| Crystal | Symmetry | Case | Functional | Result |
|---|---|---|---|---|
| RhRuY2 | Fm-3m, cubic | - | DFT (r2SCAN) | optical absorption per unit volume of a small spherical particle in water between 400 and 700 nm 22 μm²/μm³; optical absorption per unit volume of a small spherical particle in water between 700 and 1350 nm 6.3 μm²/μm³ |
| Cs2Ag2SeS | P21/m | - | r2SCAN+rVV10 | Cs 5p electron count per atom (filled states) 6.0; centroid of the occupied Cs 5p PDOS (E_VBM = 0) -8.13 eV; Ag 4d electron count per atom (filled states) 9.8; centroid of the occupied Ag 4d PDOS (E_VBM = 0) -3.41 eV; Se 4p electron count per atom (filled states) 5.1; centroid of the occupied Se 4p PDOS (E_VBM = 0) -1.40 eV |
| RuMgSi | Pnma, orthorhombic | - | DFT (r2SCAN) | interband part of Im ε(ω) at a photon energy of 3 eV 12; interband part of Im ε(ω) at a photon energy of 5 eV 8.0 |
| Y2Pd6P3 | P-62m | - | DFT (r2SCAN) | heat of formation -0.97 eV atom⁻¹ |
| Ru5MgY2Si2 | P4/mbm, tetragonal | - | DFT (r2SCAN) | unscreened plasma frequency 3.22 eV; RMS Fermi velocity 2.75 ×10⁵ m/s; λ × ρ0 15.1 ×10⁻¹⁶ Ω m²; lowest Drude plasma frequency 2.56 eV; maximum plasma energy ħω_p 4.24 eV; ρλ product along the best axis 9.65 ×10⁻¹⁶ Ω m² |
| AuY3O6 | P-1, triclinic | - | r2SCAN shifted to the HSE06 gap | zero-frequency electronic refractive index 2.09; clamped-ion dielectric permittivity ε(∞) 4.36; refractive index at a wavelength of 589 nm 2.14; birefringence in the long-wavelength limit 0.266; birefringence at 589 nm 0.313; Abbe's number 26 |
| ScMgAl2 | P4/mmm | - | DFT (r2SCAN) | dNN(Mg–Al) 2.97 Å; dNN(Sc–Al) 2.97 Å |
| TiLa2CaO6 | P21/c, monoclinic | - | DFT (r2SCAN) | electron effective mass me* along the b direction 1.8 m0; conduction-band effective mass at 11° from the c axis 2.7 m0; electron eff. mass (11° off the (100) normal) 3.5 m0 |
| InTb2Ge2 | P4/mbm, tetragonal | - | DFT (r2SCAN) | mean net atomic charge of Tb from Bader analysis 1.45 e; mean net atomic charge of In from Bader analysis -0.35 e; mean net atomic charge of Ge from Bader analysis -1.28 e |
| Mn3NiPt4 | Cmmm | - | DFT (r2SCAN) | magnetic moment per atom 0.66 μ_B/atom |
| CoCu2Al3 | P4/mmm | - | DFT (r2SCAN) | dNN(Co–Al) 2.46 Å; dNN(Cu–Al) 2.55 Å |
| HfK4Se4 | P42/nmc, tetragonal | - | r2SCAN+rVV10 | mean Bader atomic volume of potassium 23.5 Å^3; mean Bader atomic volume of hafnium 15.4 Å^3; mean Bader atomic volume of selenium 48.9 Å^3 |
| Pd2Co2Zr2HfAs4 | Pm, monoclinic | - | DFT (r2SCAN) | heat of formation -0.80 eV atom⁻¹ |
| GaAuTi | P63/mmc, hexagonal | - | DFT (r2SCAN) | interband part of Im ε(ω) at a photon energy of 0.5 eV 42; interband part of Im ε(ω) at a photon energy of 0.75 eV 31; interband part of Im ε(ω) at a photon energy of 1 eV 27; interband part of Im ε(ω) at a photon energy of 1.25 eV 25; interband part of Im ε(ω) at a photon energy of 1.5 eV 23; interband part of Im ε(ω) at a photon energy of 2 eV 22 |
| Pt6Fe5Cr | Cmmm, orthorhombic | - | DFT (r2SCAN) | Cr spin moment magnitude (with SOC) 3.13 μB; Fe spin moment magnitude (with SOC) 3.27 μB; Pt spin moment magnitude (with SOC) 0.32 μB; total spin moment (SOC included) 14.28 μB per formula unit |
| EuCs2Cl4 | I4/mmm, tetragonal | - | r2SCAN+rVV10 | Cs 5p electron count per atom (filled states) 6.0; centroid of the occupied Cs 5p PDOS (E_VBM = 0) -10.53 eV; Eu 5d electron count per atom (filled states) 1.0; centroid of the occupied Eu 5d PDOS (E_VBM = 0) -5.81 eV; Eu 4f electron count per atom (filled states) 7.0; centroid of the occupied Eu 4f PDOS (E_VBM = 0) -0.11 eV |
| Sn4Ag3Ca2 | Fmmm, orthorhombic | - | DFT (r2SCAN) | unscreened plasma frequency 4.43 eV; RMS Fermi velocity 6.91 ×10⁵ m/s; λ × ρ0 18.0 ×10⁻¹⁶ Ω m²; lowest Drude plasma frequency 4.04 eV; maximum plasma energy ħω_p 4.92 eV; ρλ product along the best axis 14.6 ×10⁻¹⁶ Ω m² |
| VBSe3 | R-3, rhombohedral | - | r2SCAN+rVV10 | elastic shear modulus 25.7 GPa; modulus of elasticity in tension 65.4 GPa; Poisson ratio 0.27; density 5.29 g/cm3; incompressibility K 40.3 GPa; A^U 3.4 |
| Ir3Ge4 | Pnma, orthorhombic | 193Ir Mössbauer resonance | DFT (r2SCAN) | site-averaged isomer shift δIS (rel. to Ir metal) -0.61 mm/s |
| lithium calcium phosphate | P31c, trigonal | - | DFT (r2SCAN) | electron mass m* in the basal (ab) plane 0.63 m0; me*[001] 0.58 m0 |
| La5Ir2 | C2/c | - | DFT (r2SCAN) | mean net atomic charge of La from Bader analysis 0.92 e; mean net atomic charge of Ir from Bader analysis -2.30 e |
| Mo2AgSbO8 | I-4, tetragonal | - | DFT (r2SCAN) | Sb 5p electron count per atom (filled states) 1.2; centroid of the occupied Sb 5p PDOS (E_VBM = 0) -5.15 eV; O 2p electron count per atom (filled states) 4.8; centroid of the occupied O 2p PDOS (E_VBM = 0) -3.44 eV |
| ordered Mg0.5Cd0.5Se | P-4m2, tetragonal | - | r2SCAN+rVV10 | elastic shear modulus 15.6 GPa; modulus of elasticity in tension 42.7 GPa; Poisson ratio 0.36; density 4.50 g/cm3; incompressibility K 52.2 GPa; A^U 1.3 |
| SrPdCuAs2 | P4/nmm | - | DFT (r2SCAN) | Sr-site Vzz 1.91 ×10²¹ V/m²; η of the EFG at Sr 0.00; Sr quadrupolar coupling constant CQ (absolute value) 14.1 MHz; highest NQR transition frequency for Sr 2.35 MHz; Cu-site Vzz 0.49 ×10²¹ V/m²; η of the EFG at Cu 0.00 |